clean Ge(100)-p(2×2) with buckled dimers, surface Ge atom (bonded to 3 Ge, and to N of the adsorbate; 0.5 Å below the adsorbate-free surface's top heavy atom; one of 2 alike) beside the adsorbed product of the step Hf(NMe2)3* → Hf(NMe2)2* + NMe2* (earlier: Hf(NMe2)4 dissociates at its bond to NMe2), surface coverage 0.78 nm⁻² | r²SCAN on r²SCAN+rVV10 geometries (remark: the product may have lower forms) | Q_Bader of Ge (ground state): 0.52 e | atoms-in-molecules (AIM) charge on Ge with the core vacancy present and its charge counted: 0.27 e